InAlO3 (R3c), -1% biaxial strain in the (0001) plane
functional: GGA-PBEsol
conduction-band effective mass: 0.29 m_e

ZrSnS2Se2 (P-3m1)
functional: rev-vdW-DF2
remark: doubtful: the gap is so narrow that the bands may be inverted
conduction-band effective mass: 0.44 m_e